Computed values

Calculations on monoclinic WMo₃S₄Te₄ (Pm, no. 6) (-3% biaxial strain parallel to (001)) with MS2 yield a calculated band gap of 0.50 eV. With MACE-MPA-0 (machine-learned potential), we obtain for tetragonal Mg₂LiPd₃In₂ (P-4m2, no. 115) a lowest optical phonon at the zone centre (negative if imaginary) of 61.03 cm⁻¹.